Computed values

[r²SCAN+rVV10] (Mg, W)-codoped GaN in the rocksalt structure (6.25% and 2.08% of cation sites, respectively), stress-free, one quasi-random Ga44Mg3WN48 cell: mean Bader net atomic charge on gallium = 1.76 e, mean Bader net atomic charge on magnesium = 1.73 e, mean Bader net atomic charge on tungsten = 2.62 e, mean Bader net atomic charge on nitrogen = -1.77 e
[r²SCAN+rVV10] h-BN-like GaN with 25% Cr substitution on the cation sublattice, layers constrained to be planar, stress-free, one quasi-random Ga36Cr12N48 cell (remark: an electronic state is unsure): mean Bader net atomic charge on gallium = 1.71 e, mean Bader net atomic charge on chromium = 1.59 e, mean Bader net atomic charge on nitrogen = -1.68 e